Q: What does LDA give for Cd2SiGePAs3 (space group P1)?
A: The hole mass (harmonic mean over directions) is 0.093 m_e and the energy of mixing from Cd2Si2PAs3 and Cd2Ge2PAs3 in the C2 structure is -0.066 meV/atom.

Q: What does PBEsol+D3(BJ) give for monoclinic CaRb₂S₂Se₂Zn₂ (space group Cm, monoclinic) (remark: doubtful)?
A: The hole mass (harmonic mean over directions) is 0.839 m_e.

Q: What does PBEsol give for BeNaAgSiSe4 (space group I-4)?
A: The hole mass (harmonic mean over directions) is 1.183 m_e, the shear modulus (Hill average) is 11.84 GPa, the Young's modulus (Hill average) is 32.86 GPa, the elastic constant C11 is 81.02 GPa, the elastic constant C12 is 44.82 GPa and the elastic constant C13 is 43.92 GPa.

Task: estimate the LDA result for monoclinic Lu₄O₃S₅ (space group Cm, monoclinic).
Answer: hole mass (harmonic mean over directions) 1.015 m_e